DFT results

At the HSE level, the F5SbSr (100) surface in Pbcm, orthorhombic (terminated by 2 F, with Sb beneath, from the bulk band edges) shows an ionization potential of 7.95 eV.
At the r²SCAN level, a neutral Y vacancy in Y3Rh3Ga8 in Immm (site 2a at 0 0 0, Y-rich) shows an energy of formation of 3.74 eV.
At the r2SCAN with HSE06 band edges level, C(P) in pseudocubic P4Si3 in P-43m, cubic shows an unpaired electron count at charge 0 of 1 and an unpaired electron count at charge -1 of 0.00.
At the r2SCAN with HSE06 band edges level, V(O) in O4PbZr in I41/a, tetragonal (remark: further charges may be stable) shows a transition level ε(0/+2) measured from the VBM of 2.10 eV and a transition level ε(0/+2) measured down from the CBM of 0.88 eV.
At the DD-RSH-CAM level, Li(Cd) in brannerite cadmium metavanadate (remark: further charges may be stable) shows a transition level ε(−1/+1) measured from the VBM of 1.70 eV and a transition level ε(−1/+1) measured down from the CBM of 2.98 eV.
At the r²SCAN level, a (11-24) slab of BaReH9 (barium nonahydridorhenate) in P63/mmc, hexagonal (terminated by a half layer of H, with H, a half layer of H, a half layer of H and BaReH beneath) shows an E_surf of 0.37 J m⁻².
At the r²SCAN level, Mo hopping between interstitial positions in rutile stannic oxide in P42/mnm, tetragonal (q = +3, unpaired electrons: 3) (remark: At the lowest form or the saddle a carrier is only weakly bound, and spreads over much of the supercell; If the spin changes on the way, to 1 unpaired electrons, the barrier in r2SCAN could be as low as 1.38 eV; If the spin changes on the way, to 1 unpaired electrons, the barrier in HSE06 could be as low as 1.51 eV) shows a migration energy along [1 0 0] of 1.60 eV and an upper bound on the 3D migration barrier of 1.75 eV.
According to r²SCAN, As at infinite dilution in Ge2Rh2Th in I4/mmm, tetragonal (remark: it replaces Ge) has a heat of solution ΔH_sol at the solubility limit of 0.62 eV and a solute misfit volume of -0.1 Å³ per solute atom.
At the HSE level, V(Tb) in BO9Tb3W in P63, hexagonal (remark: further charges may be stable; 4f levels left out) shows a transition level ε(+1/+2) measured from the VBM of 1.10 eV, a transition level ε(+1/+2) measured down from the CBM of 3.76 eV, a transition level ε(−1/+1) measured from the VBM of 1.68 eV, a transition level ε(−1/+1) measured down from the CBM of 3.18 eV, a transition level ε(−2/−1) measured from the VBM of 1.88 eV and a transition level ε(−2/−1) measured down from the CBM of 2.98 eV.
According to HSE, the La4O4SSe2 (010) surface in Amm2, orthorhombic (terminated by S (out of La4O4SSe2), with La4O4S (out of La4O4SSe2) and La4O4SSe2 beneath, from the bulk band edges) has an E_vac − E_CBM of 2.78 eV.
According to r²SCAN, a (10-1) slab of SrTa2O6 (strontium metatantalate) in C2/m, monoclinic (O-terminated, with O and Ta beneath) has an occupied surface-state energy relative to the VBM of 0.78 eV and a scalar surface stress ½ Tr f (positive if tensile) of 1.8 N/m.
At the r2SCAN with HSE06 band edges level, Al on Si's site in BaGa2Si2O8 in C2/c (site 8f at 0.14 0.07 0.9) (remark: further charges may be stable) shows an unpaired electron count at charge +2 of 1, an unpaired electron count at charge 0 of 1 and an unpaired electron count at charge -1 of 0.00.
At the HSE level, Li hopping between interstitial positions in zinc blende boron arsenide (q = +1) (remark: this method missed its lab check) shows an E_mig for diffusion in three dimensions of 1.40 eV.
According to HSE, Sn(Ga)-V(Zn) in InGaZnO4 (IGZO) in P2/m, monoclinic (chemically ordered alloy) (remark: the host may rearrange around v_Zn(0)) has a binding energy E_b (positive if bound) for neutral pair from neutral constituents of 2.50 eV.
According to r2SCAN+rVV10, C2TeY4 in R-3m, rhombohedral has a distance between the nearest yttrium and carbon atoms of 2.51 Å and a distance between the nearest yttrium and tellurium atoms of 3.07 Å.
According to HSE, S(Cd) in CdS (cadmium(II) sulfide) in P63mc, hexagonal (Wyckoff site 2b, x = 1/3, y = 2/3, z = 0.25) has a transition level ε(−2/−1) measured from the VBM of 2.01 eV and a transition level ε(−2/−1) measured down from the CBM of 0.18 eV.